{"compound": "Si-N cleavage reaction in the SiN_x wet etch by aqueous HF (model cluster Si(NH₂)₂F-NH₂)", "system": "associative attack at 1 molar etchant, with 3 more water molecules included explicitly", "method": "ωB97M-V/SMD//B3LYP-D4", "remark": "this method missed its lab check; the change with temperature is unreliable; ωB97M-V's Si-N barriers are far below those from measured etch rates", "ΔG‡(80 °C, largest rise from reactants or any earlier minimum) [kJ/mol]": 29.4, "log10 of the Eyring rate constant per bond (s⁻¹) at 80 °C and 1 M etchant": 8.5}
{"compound": "Si–Ge bond cleavage in Si(GeH₃)₂(OH)-GeH₃ (a cluster model of SiGe) by F⁻ in aqueous solution", "system": "associative attack at 1 molar etchant, with 3 more water molecules included explicitly", "method": "ωB97M-V/SMD//B3LYP-D4", "remark": "this method missed its lab check; the change with temperature is unreliable; ωB97M-V's barriers for Ge and SiGe are far above those from measured etch rates", "ΔG‡(80 °C, largest rise from reactants or any earlier minimum) [kJ/mol]": 55.5, "log10 of the Eyring rate constant per bond (s⁻¹) at 80 °C and 1 M etchant": 4.7}
{"compound": "the aqueous cleavage of the Sb-O bond of Sb(OH)2-OSb(OH)2 (a cluster model of the native oxide of a III-V compound of Sb) by OH⁻", "system": "3 further explicit waters, etchant at 1 mol/L, associative path", "method": "ωB97M-V/SMD//B3LYP-D4", "remark": "this method missed its lab check; the change with temperature is unreliable", "ΔG‡(80 °C, largest rise from reactants or any earlier minimum) [kJ/mol]": 37.4, "log10 of the Eyring rate constant per bond (s⁻¹) at 80 °C and 1 M etchant": 7.3}
{"compound": "the aqueous cleavage of the Si-F bond of Si(SiH3)3-F (a cluster model of silicon after a halogen's etch) by OH⁻", "system": "no further explicit waters, etchant at 1 mol/L, associative path", "method": "ωB97M-V/SMD//B3LYP-D4", "remark": "this method missed its lab check; the change with temperature is unreliable; with so few waters the separated reactants lie too high, so the etchant seems too reactive", "ΔG‡(80 °C, largest rise from reactants or any earlier minimum) [kJ/mol]": 31.3, "log10 of the Eyring rate constant per bond (s⁻¹) at 80 °C and 1 M etchant": 8.2}
{"compound": "aqueous oxidation of the Ge-Ge bond of GeH2(GeH3)-GeH3 (a cluster model of germanium) by H2O2 with H3O⁺", "system": "microsolvated by 3 additional waters, 1 M etchant with its components preassociated, oxidation in a single step", "method": "ωB97M-V/SMD//B3LYP-D4", "remark": "this method missed its lab check; the change with temperature is unreliable; probably too high, as this functional overestimates saddles with a long O-O bond; ωB97M-V's barriers for Ge and SiGe are far above those from measured etch rates", "ΔG‡(80 °C, largest rise from reactants or any earlier minimum) [kJ/mol]": 157.3, "log10 of the reaction rate per bond in 1/s from the Eyring equation at 80 °C with the preassociated etchant complex at 1 M": -10.4}
{"compound": "aqueous cleavage of the Si-O bond of SiF3-OB(OH)3⁻ (a cluster model of borosilicate glass) by water (helped by H3PO4)", "system": "associative attack at 1 molar etchant, with 3 more water molecules included explicitly", "method": "ωB97M-V/SMD//B3LYP-D4", "remark": "this method missed its lab check; the change with temperature is unreliable", "ΔG‡(80 °C, largest rise from reactants or any earlier minimum) [kJ/mol]": 38.2, "log10 of the Eyring rate constant per bond (s⁻¹) at 80 °C and 1 M etchant": 7.2, "ΔG‡(160 °C, largest rise from reactants or any earlier minimum) [kJ/mol]": 58.1, "log10 of the Eyring rate constant per bond (s⁻¹) at 160 °C and 1 M etchant": 5.9}
{"compound": "aqueous-phase H₂O₂ oxidation of the Si-Si bond in a SiH(GeH₃)₂-SiH₃ cluster representing SiGe", "system": "microsolvated by 3 additional waters, 1 mol/L etchant, concerted oxidation", "method": "ωB97M-V/SMD//B3LYP-D4", "remark": "this method missed its lab check; the change with temperature is unreliable", "ΔG‡(80 °C, largest rise from reactants or any earlier minimum) [kJ/mol]": 145.6, "log10 of the Eyring rate constant per bond (s⁻¹) at 80 °C and 1 M etchant": -8.7}
{"compound": "aqueous cleavage of the Si-O bond of Si(CH3)-O at a corner of the cage Si4O6, whose other corners bear H (a cluster model of a low-k organosilicate) by OH⁻", "system": "associative attack at 1 molar etchant, with 3 more water molecules included explicitly", "method": "ωB97M-V/SMD//B3LYP-D4", "remark": "this method missed its lab check; the change with temperature is unreliable", "ΔG‡(80 °C, largest rise from reactants or any earlier minimum) [kJ/mol]": 62.4, "log10 of the Eyring rate constant per bond (s⁻¹) at 80 °C and 1 M etchant": 3.6}